DFT results

compound  case  theory  Pd–O(carboxy) WBI  Pd-OH bond order (Wiberg)  minimum palladium–water Wiberg bond index  Pd–H₂O Wiberg bond order (highest value)
[Pd(C2H3O2)(OH)(H2O)2] dissolved in water  square planar, singlet, ligand bound by 1 carboxyl O; ligand, in any protonation state: acetate  ωB97M-V/SMD//B3LYP-D4 with no outer waters  0.37  0.54  0.25  0.26